First-principles data

- MgAg4Cd3 [No. 229]: DFT-r2SCAN E_f -0.10 eV/atom
- NaBeP [No. 187]: r2SCAN+rVV10 E_f -0.56 eV/atom
- RbBiO2 [No. 15]: r2SCAN+rVV10 E_f -1.51 eV/atom
- Cu3VTe4 [No. 215]: DFT-HSE06 E_f -0.35 eV/atom
- Ca4SnO6 [No. 167]: DFT-HSE06 E_f -2.60 eV/atom
- Ag3Mg2O3 [R-3m]: DFT-r2SCAN E_f -1.49 eV/atom
- Sn4SbTe7 [No. 164]: vdW-DF-cx E_f -0.19 eV/atom
- Fe3OF5 [No. 65]: r2SCAN+U E_f -2.38 eV/atom
- Zn3FeB6O13 [No. 8]: r2SCAN+U E_f -2.37 eV/atom
- Be3Si3O6N2 [No. 146]: DFT-r2SCAN E_f -2.51 eV/atom
- MgPtGe [No. 216]: DFT-PBEsol E_f -0.57 eV/atom
- MnV5O12 [No. 6]: r2SCAN+U E_f -2.36 eV/atom
- Y2RhIrTe2 [No. 122]: r2SCAN+rVV10 E_f -1.12 eV/atom
- K2NaSbSeS3 [No. 36]: r2SCAN+rVV10 E_f -1.02 eV/atom
- Nb2B [No. 136]: DFT-r2SCAN E_f -0.29 eV/atom
- Rb5CuAs2 [No. 194]: r2SCAN+rVV10 E_f -0.42 eV/atom
- La8Mg2P3S6 [R-3m]: r2SCAN+rVV10 E_f -2.06 eV/atom
- NbW3 [No. 166]: DFT-r2SCAN E_f -0.05 eV/atom
- Hf3TcAl2 [P-3m1]: DFT-r2SCAN E_f -0.41 eV/atom
- Sc21Zr6N26 [R-3m]: DFT-r2SCAN E_f -2.13 eV/atom
- MgAl2GeN4 [No. 31]: DFT-HSE06 E_f -1.06 eV/atom
- ZrNb8 [R-3]: DFT-r2SCAN E_f 0.04 eV/atom
- Ba4Mg2B3C9O15N9 [R3]: DFT-HSE06 E_f -1.62 eV/atom
- Hf6Fe15Ga8 [Fm-3m]: DFT-r2SCAN E_f -0.23 eV/atom
- TiSn2O4 [P42/mbc]: r2SCAN+U E_f -2.24 eV/atom
- MoRe3CN [No. 156]: DFT-r2SCAN E_f -0.17 eV/atom
- NaAgSb2 [No. 19]: DFT-HSE06 E_f -0.23 eV/atom
- PmPd4Hg [No. 216]: DFT-r2SCAN E_f -0.67 eV/atom
- Zr6Al2N [No. 225]: DFT-r2SCAN E_f -0.64 eV/atom
- Ca7Ti6Nb2O24 [No. 155]: r2SCAN+rVV10 E_f -3.39 eV/atom
- Nb3Tc2Ru2Zn2 [No. 139]: DFT-PBEsol E_f -0.27 eV/atom
- YInN2 [No. 33]: DFT-r2SCAN E_f -0.91 eV/atom